Computed values

At the r2SCAN+rVV10 level, monoclinic YInBr$_6$ (No. 5) shows a vibrational free energy (50 K) of 19 meV/atom, a vibrational free energy (100 K) of 11 meV/atom, a vibrational free energy (200 K) of -19 meV/atom, a vibrational free energy (298 K) of -60 meV/atom, a vibrational free energy (600 K) of -231 meV/atom and a vibrational free energy (1000 K) of -517 meV/atom. At the DFT (r2SCAN) level, rhombohedral LuSF (No. 166) shows a vibrational free energy (50 K) of 40 meV/atom, a vibrational free energy (100 K) of 37 meV/atom, a vibrational free energy (200 K) of 21 meV/atom, a vibrational free energy (298 K) of -4 meV/atom, a vibrational free energy (600 K) of -124 meV/atom and a vibrational free energy (1000 K) of -341 meV/atom. At the DFT (r2SCAN) level, Ca2MgAsP (Cmc21) shows a vibrational free energy (50 K) of 36 meV/atom, a vibrational free energy (100 K) of 33 meV/atom, a vibrational free energy (200 K) of 17 meV/atom, a vibrational free energy (298 K) of -9 meV/atom, a vibrational free energy (600 K) of -132 meV/atom and a vibrational free energy (1000 K) of -354 meV/atom. According to DFT (r2SCAN), rhombohedral BiInO$_3$ (No. 148) has a vibrational free energy (50 K) of 50 meV/atom, a vibrational free energy (100 K) of 47 meV/atom, a vibrational free energy (200 K) of 33 meV/atom, a vibrational free energy (298 K) of 11 meV/atom, a vibrational free energy (600 K) of -97 meV/atom and a vibrational free energy (1000 K) of -298 meV/atom. At the DFT (r2SCAN) level, orthorhombic La$_2$MnO$_2$Se$_2$ (No. 36) shows a vibrational free energy (50 K) of 37 meV/atom, a vibrational free energy (100 K) of 33 meV/atom, a vibrational free energy (200 K) of 14 meV/atom, a vibrational free energy (298 K) of -15 meV/atom, a vibrational free energy (600 K) of -144 meV/atom and a vibrational free energy (1000 K) of -375 meV/atom. According to DFT (r2SCAN), tetragonal MgAl$_2$SiN$_4$ (No. 121) has a vibrational free energy (50 K) of 99 meV/atom, a vibrational free energy (100 K) of 99 meV/atom, a vibrational free energy (200 K) of 96 meV/atom, a vibrational free energy (298 K) of 88 meV/atom, a vibrational free energy (600 K) of 34 meV/atom and a vibrational free energy (1000 K) of -87 meV/atom. According to DFT (r2SCAN), calcite-type GaBO$_3$ has a vibrational free energy (50 K) of 104 meV/atom, a vibrational free energy (100 K) of 104 meV/atom, a vibrational free energy (200 K) of 99 meV/atom, a vibrational free energy (298 K) of 89 meV/atom, a vibrational free energy (600 K) of 30 meV/atom and a vibrational free energy (1000 K) of -99 meV/atom. According to DFT (r2SCAN), rhombohedral In$_6$WO$_{12}$ (No. 148) has a vibrational free energy (50 K) of 62 meV/atom, a vibrational free energy (100 K) of 60 meV/atom, a vibrational free energy (200 K) of 50 meV/atom, a vibrational free energy (298 K) of 31 meV/atom, a vibrational free energy (600 K) of -61 meV/atom and a vibrational free energy (1000 K) of -240 meV/atom. At the DFT (r2SCAN) level, trigonal GaSnAsO$_6$ (No. 163) shows a vibrational free energy (50 K) of 79 meV/atom, a vibrational free energy (100 K) of 78 meV/atom, a vibrational free energy (200 K) of 72 meV/atom, a vibrational free energy (298 K) of 60 meV/atom, a vibrational free energy (600 K) of -11 meV/atom and a vibrational free energy (1000 K) of -158 meV/atom. At the DFT (r2SCAN) level, rhombohedral TiTa(PO$_4$)$_3$ (No. 161) shows a vibrational free energy (50 K) of 94 meV/atom, a vibrational free energy (100 K) of 93 meV/atom, a vibrational free energy (200 K) of 85 meV/atom, a vibrational free energy (298 K) of 71 meV/atom, a vibrational free energy (600 K) of -1 meV/atom and a vibrational free energy (1000 K) of -148 meV/atom. At the DFT (r2SCAN) level, melilite-type Sr$_2$CuSi$_2$O$_7$ shows a vibrational free energy (50 K) of 75 meV/atom, a vibrational free energy (100 K) of 73 meV/atom, a vibrational free energy (200 K) of 62 meV/atom, a vibrational free energy (298 K) of 44 meV/atom, a vibrational free energy (600 K) of -46 meV/atom and a vibrational free energy (1000 K) of -219 meV/atom. At the DFT (r2SCAN) level, monoclinic Zn$_2$MoO$_4$(SeO$_3$) (No. 4) shows a vibrational free energy (50 K) of 66 meV/atom, a vibrational free energy (100 K) of 64 meV/atom, a vibrational free energy (200 K) of 52 meV/atom, a vibrational free energy (298 K) of 31 meV/atom, a vibrational free energy (600 K) of -66 meV/atom and a vibrational free energy (1000 K) of -249 meV/atom. According to DFT (r2SCAN), Pr4NS3Cl3 (P63mc) has a vibrational free energy (50 K) of 34 meV/atom, a vibrational free energy (100 K) of 29 meV/atom, a vibrational free energy (200 K) of 9 meV/atom, a vibrational free energy (298 K) of -21 meV/atom, a vibrational free energy (600 K) of -157 meV/atom and a vibrational free energy (1000 K) of -395 meV/atom. At the DFT (r2SCAN) level, monoclinic SrLaMgRuO₆ (Pc, no. 7) shows a vibrational free energy (50 K) of 61 meV/atom, a vibrational free energy (100 K) of 60 meV/atom, a vibrational free energy (200 K) of 50 meV/atom, a vibrational free energy (298 K) of 32 meV/atom, a vibrational free energy (600 K) of -59 meV/atom and a vibrational free energy (1000 K) of -236 meV/atom. At the r2SCAN+rVV10 level, triclinic Fe(C$_4$H$_4$N$_8$)(SCN)$_2$·2H$_2$O (No. 2) shows a vibrational free energy (50 K) of 175 meV/atom, a vibrational free energy (100 K) of 174 meV/atom, a vibrational free energy (200 K) of 168 meV/atom, a vibrational free energy (298 K) of 158 meV/atom, a vibrational free energy (600 K) of 104 meV/atom and a vibrational free energy (1000 K) of -9 meV/atom. According to r2SCAN+U, rhombohedral Mg$_2$CoF$_6$ (No. 146) has a vibrational free energy (50 K) of 57 meV/atom, a vibrational free energy (100 K) of 55 meV/atom, a vibrational free energy (200 K) of 46 meV/atom, a vibrational free energy (298 K) of 29 meV/atom, a vibrational free energy (600 K) of -62 meV/atom and a vibrational free energy (1000 K) of -240 meV/atom. According to DFT (r2SCAN), AuTaS2 (P-6m2) has a vibrational free energy (50 K) of 42 meV/atom, a vibrational free energy (100 K) of 38 meV/atom, a vibrational free energy (200 K) of 20 meV/atom, a vibrational free energy (298 K) of -7 meV/atom, a vibrational free energy (600 K) of -131 meV/atom and a vibrational free energy (1000 K) of -354 meV/atom. According to DFT (r2SCAN), monoclinic Ac$_2$(CN$_2$)S$_2$ (No. 12) has a vibrational free energy (50 K) of 67 meV/atom, a vibrational free energy (100 K) of 64 meV/atom, a vibrational free energy (200 K) of 48 meV/atom, a vibrational free energy (298 K) of 24 meV/atom, a vibrational free energy (600 K) of -88 meV/atom and a vibrational free energy (1000 K) of -291 meV/atom. According to DFT (r2SCAN), orthorhombic AlSbO$_4$ (No. 65) has a vibrational free energy (50 K) of 84 meV/atom, a vibrational free energy (100 K) of 83 meV/atom, a vibrational free energy (200 K) of 78 meV/atom, a vibrational free energy (298 K) of 67 meV/atom, a vibrational free energy (600 K) of 2 meV/atom and a vibrational free energy (1000 K) of -138 meV/atom. At the DFT (r2SCAN) level, Co3Ni (P63/mmc) shows a vibrational free energy (50 K) of 40 meV/atom, a vibrational free energy (100 K) of 39 meV/atom, a vibrational free energy (200 K) of 26 meV/atom, a vibrational free energy (298 K) of 4 meV/atom, a vibrational free energy (600 K) of -106 meV/atom and a vibrational free energy (1000 K) of -311 meV/atom. At the DFT (r2SCAN) level, fluorite-type NbH$_2$ shows a vibrational free energy (50 K) of 163 meV/atom, a vibrational free energy (100 K) of 162 meV/atom, a vibrational free energy (200 K) of 156 meV/atom, a vibrational free energy (298 K) of 146 meV/atom, a vibrational free energy (600 K) of 95 meV/atom and a vibrational free energy (1000 K) of -10 meV/atom. At the DFT (r2SCAN) level, tetragonal Ho$_2$CoIn$_8$ (No. 123) shows a vibrational free energy (50 K) of 19 meV/atom, a vibrational free energy (100 K) of 13 meV/atom, a vibrational free energy (200 K) of -15 meV/atom, a vibrational free energy (298 K) of -54 meV/atom, a vibrational free energy (600 K) of -219 meV/atom and a vibrational free energy (1000 K) of -497 meV/atom. At the r2SCAN+rVV10 level, monoclinic C$_{10}$H$_{18}$MnN$_2$O$_8$ (No. 14) shows a vibrational free energy (50 K) of 208 meV/atom, a vibrational free energy (100 K) of 207 meV/atom, a vibrational free energy (200 K) of 200 meV/atom, a vibrational free energy (298 K) of 189 meV/atom, a vibrational free energy (600 K) of 135 meV/atom and a vibrational free energy (1000 K) of 27 meV/atom. At the DFT (r2SCAN) level, monoclinic Nd$_4$Cu$_2$O$_7$ (No. 12) shows a vibrational free energy (50 K) of 51 meV/atom, a vibrational free energy (100 K) of 48 meV/atom, a vibrational free energy (200 K) of 35 meV/atom, a vibrational free energy (298 K) of 12 meV/atom, a vibrational free energy (600 K) of -95 meV/atom and a vibrational free energy (1000 K) of -294 meV/atom.